Simulation summary

Calculations on hexagonal cadmium gold phosphide (CdAuP) (space group P63/mmc) with hybrid DFT (HSE06) yield a calculated band gap of 0.00 eV.
With DFT-PBEsol, we obtain for tetragonal Zr5FeZn4 intermetallic (space group P4/mmm) a lattice constant a of 3.253 Å, a lattice constant c of 16.44 Å, a density of 7.386 g/cm³ and a mean distance to the nearest neighbour of 2.814 Å.
With MS1, we obtain for tetragonal copper mercury titanium sulfide (Cu2HgTiS4) (space group I-42m) (+2.25% uniaxial strain along [100]) a calculated smallest direct gap of 0.543 eV.
Calculations on Rh5Pt (space group P-62m) with hybrid DFT (HSE06) yield a volume of 13.8 Å³/atom.
With DFT-PBEsol, we obtain for rhombohedral TiNb2Pt4Al intermetallic (space group R-3m) a formation energy of -0.66 eV/atom.
With DFT-PBEsol, we obtain for tetragonal ordered Ca2Cu4Si0.5Ge0.5As3 (space group I-42m) a volume of 16.9 Å³/atom.
Calculations on hexagonal Ti4InN2S (space group P-6m2) with PET-OMat-S (machine-learned potential) yield a shear modulus (Hill average) of 92.91 GPa, a Young's modulus (Hill average) of 229.5 GPa, an elastic constant C11 of 256.0 GPa, an elastic constant C12 of 68.74 GPa, an elastic constant C13 of 98.99 GPa and an elastic constant C33 of 256.3 GPa.
With PET-OMat-S (machine-learned potential), we obtain for trigonal Sc3PtZn2 intermetallic (space group P-3m1) a volume of 18.4 Å³/atom.
Calculations on hexagonal VZnGa intermetallic (space group P63/mmc) (at 1.5 GPa) with PBEsol+DMFT yield a largest lasting moment of a d shell in the paramagnet of 1.305 μB, a largest instantaneous moment of a d shell of 2.311 μB and a mass enhancement of the quasiparticles of 2.544.
With SevenNet-0 (machine-learned potential), we obtain for Nb5CN4 (space group R-3m) (at 5 GPa) a volume of 10.9 Å³/atom.
Calculations on monoclinic indium sulfide (In3S4) (space group C2/m) with DFT (r2SCAN) yield a formation energy of -0.70 eV/atom.
Calculations on In2Ga3Al3As8 (space group P3m1) (P3m1 order with 30% unlike pairs) with HSE12s (remark: doubtful: it includes the strain energy of another functional's geometry) yield an energy relative to the P3m1 order with 20% unlike pairs of 0.389 meV/atom.
Calculations on monoclinic Bi6S2Te7 (space group C2/m) (-3% biaxial strain in the (100) plane) with rev-vdW-DF2 yield an energy relative to the unstrained cell of 13.67 meV/atom and a mean in-plane stress, positive in tension of -1.009 GPa.
With DFT (LDA), we obtain for MgAg2Sn (space group P4/mmm) a density of states within about 0.2 eV of the Fermi level of 0.305 states/eV per atom, a shear modulus (Hill average) of 25.63 GPa, a Young's modulus (Hill average) of 70.24 GPa, an elastic constant C11 of 127.8 GPa, an elastic constant C12 of 55.61 GPa and an elastic constant C13 of 81.85 GPa.
With MS-PBEl, we obtain for orthorhombic hafnium oxide (HfO2) (space group Pbcn) (-0.75% uniaxial strain along [001]) a calculated band gap of 5.03 eV. Measurements on unstrained HfO2 (monoclinic, P21/c) find a band gap of 5.7 eV.
Calculations on orthorhombic ordered CuGaSe0.5Te1.5 (space group Fmm2) with PET-MAD-S 1.6 (machine-learned potential) yield an energy relative to the C2 order of 4.899 meV/atom.
Calculations on tetragonal RhCo3Ni2Ga6 intermetallic (space group I4/mmm) with DFT-PBEsol yield a formation energy of -0.39 eV/atom.
With SevenNet-l3i5 (machine-learned potential), we obtain for CsRbNbCl4Br2 (space group I-4m2) (-3% uniaxial strain along [001]) a volume of 33.8 Å³/atom.
Calculations on hexagonal chromium nickel gallium carbide (Cr4NiGaC2) (space group P-6m2) with PET-OMat-S (machine-learned potential) yield a volume of 10.7 Å³/atom.
With DFT (r2SCAN), we obtain for trigonal CoPd3Sn4 intermetallic (space group P-3m1) an elastic constant C33 of 212.2 GPa, an elastic constant C44 of 68.93 GPa, a Poisson's ratio (Hill average) of 0.337 and a longitudinal speed of sound in a polycrystal of 4.447 km/s.
With MACE-MPA-0 (machine-learned potential), we obtain for MnB4 (space group Pnnm) (-0.75% uniaxial strain along [001]) an energy relative to the unstrained cell of 0.378 meV/atom and a uniaxial stress, positive in tension of -2.228 GPa.
Calculations on Sr2FePbO6 (space group I4/m) with r2SCAN-L (remark: not the ground state) yield a density of states within about 0.2 eV of the Fermi level of 0.170 states/eV per atom, a spin polarisation near the Fermi level of -21.23 % and a largest spin moment on one atom of 2.625 μB.
With DFT (r2SCAN), we obtain for monoclinic barium iridium oxide (Ba2IrO4) (space group P2/m) a density of 6.529 g/cm³, a mean distance to the nearest neighbour of 2.197 Å, a lattice constant a of 6.226 Å, a lattice constant b of 3.410 Å, a lattice constant c of 6.360 Å and a β of the conventional cell of 90.68 °.
With hybrid DFT (HSE06), we obtain for tetragonal NdCuSn3 intermetallic (space group I4mm) (remark: not the ground state; doubtful) a density of states within about 0.2 eV of the Fermi level of 0.392 states/eV per atom and a spin polarisation near the Fermi level of 18.71 %.
Calculations on tetragonal lanthanum manganese germanide (LaMnGe) (space group P4/nmm) (+2% uniaxial strain along [001], other dimensions held) with PBEsol+DMFT yield a largest lasting moment of a d shell in the paramagnet of 2.555 μB and a largest instantaneous moment of a d shell of 3.013 μB.
Calculations on tetragonal Zr3ScPt4Pd8 intermetallic (space group I4/mmm) with DFT-PBEsol yield a volume of 15.6 Å³/atom.
With vdW-DF3-opt1, we obtain for tetragonal W2CoNiAl4 intermetallic (space group P4mm) a volume of 13.4 Å³/atom.
With MACE-MPA-0+D3(BJ) (machine-learned potential), we obtain for rhombohedral ordered AuAl0.5Ga0.5O2 (space group R-3m) a formation energy of -1.68 eV/atom.
Calculations on monoclinic Na6AsPS8 (space group Pm) (-1% uniaxial strain along [001]) with r2SCAN+rVV10 (remark: doubtful) yield a hole mass (harmonic mean over directions) of 2.744 m_e.
Calculations on Y2Zn17 (space group R-3m) (+2.4% biaxial strain in the (0001) plane) with BEEF-vdW yield a calculated band gap of 0.00 eV.
With rev-vdW-DF2, we obtain for MoV3S4Se4 (space group P3m1) a volume of 18.5 Å³/atom.
With DFT (r2SCAN), we obtain for Zr4MoN4 (space group I4/m) a density of 7.478 g/cm³, a mean distance to the nearest neighbour of 2.226 Å, a lattice constant a of 7.072 Å, a lattice constant c of 4.590 Å and a mean distance from the Mo site to its 4 nearest neighbours of 2.242 Å.